Computed values

TlCdF₂Cl (space group P4mm) / vdW-DF2 / calculated max. energy gap near EF 2.371 eV / calculated gap between the highest occupied and lowest unoccupied levels 2.371 eV